DFT results

According to ωB97M-V/SMD//B3LYP-D4 with no outer waters, the aqueous conversion of [NbO(O2)2(H2O)2]⁻ (roughly pentagonal bipyramidal, singlet, ligand bound by 4 O) to [Nb(O2)2(OH)2]⁻ (pentagonal pyramidal, singlet, ligand bound by 4 O) (balanced by liquid water; ligand, in any protonation state: peroxide) (remark: not checked against measurements) has a change in standard Gibbs free energy at 25 °C of -6.1 kJ mol⁻¹.
According to ωB97M-V//ωB97X-D3(BJ), the reaction RuH(CO)4(g) → Ru(CO)4(g) + H(g) (remark: not checked against measurements) has a D_0 of 2.43 eV.